First-principles data

formula & space group & method & remark & energy of mixing from CuGeO3 and CuSnO3 in the Pmma structure [meV/atom] \\
\hline
SnCu₂GeO₆ & Pmm2 & PBEsol+SOC & not the ground state; doubtful: it includes the strain energy of another functional's geometry & 42.29 \\